AlB2-type TiB2 (P6/mmm), -1.2% uniaxial strain along [1-100] / PET-MAD-S 1.6 (machine-learned potential) / lowest ω_opt(Γ) (< 0 if imaginary) 490.5 cm-1